Simulation summary

Formula  Method  Remark  κ_total at room temperature [W m⁻¹ K⁻¹]  κ_e at room temperature [W m⁻¹ K⁻¹]  Phononic thermal conductivity k_ph at room temperature [W m⁻¹ K⁻¹]
amorphous Ti30Cu20Ni20Nb15Zr15  DFT-r2SCAN  a learned potential made the glass; this method failed its lab check  5.03  4.33  0.71
amorphous W76La24  DFT-r2SCAN  a learned potential made the glass; the alloy has partly unmixed; this method failed its lab check  5.22  4.83  0.39
amorphous Cu3Zr  DFT-r2SCAN  a learned potential made the glass; some cells are partly ordered; this method failed its lab check  5.31  4.58  0.73
amorphous Ni-Si-Ta (33 at.% Si and 6 at.% Ta, balance Ni)  DFT-r2SCAN  a learned potential made the glass; some cells are partly ordered; this method failed its lab check  4.67  3.94  0.73
amorphous W-Al (22 at.% Al, balance W)  DFT-r2SCAN  a learned potential made the glass; some cells are partly ordered; this method failed its lab check  4.80  4.30  0.50
amorphous Ni-Ir-Al-P (28 at.% Ir, 20 at.% Al and 16 at.% P, balance Ni)  DFT-r2SCAN  a learned potential made the glass; this method failed its lab check  4.43  3.97  0.45
amorphous Ta50Cu50  DFT-r2SCAN  a learned potential made the glass; some cells are partly ordered; this method failed its lab check  5.32  4.76  0.55
amorphous Cr2AlC  DFT-r2SCAN  a learned potential made the glass; this method failed its lab check  4.31  3.39  0.92
amorphous Ca-Ti-La (20 at.% Ti and 12 at.% La, balance Ca)  DFT-r2SCAN  a learned potential made the glass; the alloy has partly unmixed; some cells are partly ordered; this method failed its lab check  5.42  5.08  0.35
amorphous Zr-Ni-Cu-Si (21 at.% Ni, 17 at.% Cu and 8 at.% Si, balance Zr)  DFT-r2SCAN  a learned potential made the glass; this method failed its lab check  4.54  3.96  0.59
amorphous W-B (26 at.% B, balance W)  DFT-r2SCAN  a learned potential made the glass; this method failed its lab check  5.23  4.67  0.56